PET-OMAD-S (machine-learned potential) run on tetragonal AgCuHgGeTe4 (I-4), +1.6% uniaxial strain along [110] finished: strain-induced change in total energy = 0.968 meV per atom, uniaxial stress (+ tensile, − compressive) = 0.686 GPa
PET-OMat-S (machine-learned potential) run on orthorhombic NbV2P (Cmcm), -3% biaxial strain in the (001) plane, other dimensions held finished: strain-induced change in total energy = 38.39 meV per atom, average of the two in-plane principal stresses (tension taken as positive) = -15.60 GPa